Simulation summary

Q: What does HSE06@PBE give for orthorhombic SI (Aea2)?
A: The computed E_gap is 2.0 eV.

Q: What does DFT (PBEsol) give for Zr4CP4 (I4/mmm)?
A: The ρ_calc is 3.920 g/cm³, the ⟨d_NN⟩ is 2.438 Å, the lattice constant a is 4.586 Å, the unit-cell parameter c is 20.18 Å and the d_avg (P site to first-shell neighbours) is 2.614 Å.